We ran RPBE on Co substituting for Al at the Σ3 (111)[11̄0] symmetric tilt grain boundary in RuAl with the CsCl structure (1 solute atom per 0.62 nm²) (remark: not checked against measurements; the fracture surfaces are metastable) and found that its free-surface minus interface segregation energy per solute atom (Rice-Wang, negative = embrittling), with the most stable site on either fracture surface is -0.56 eV.

When the band of the rock of CH3 bonded to Al (the lower in wavenumber of 2 such; one mode per cell) at the reacting site after the step AlMe2(OiPr) → AlMe(OiPr)* + Me* on bare Ru(0001) (1.0 nm² cell) is calculated with rev-vdW-DF2 (remark: such values missed their lab check in r2SCAN+rVV10; the product may have lower forms), the vibrational frequency in the harmonic approximation is 601 cm⁻¹.